[r²SCANh] LiSrP (P6₃/mmc): formation enthalpy = -1.17 eV per atom
[r²SCAN+rVV10] BaMnO₂ (Cmcm): formation enthalpy = -2.46 eV per atom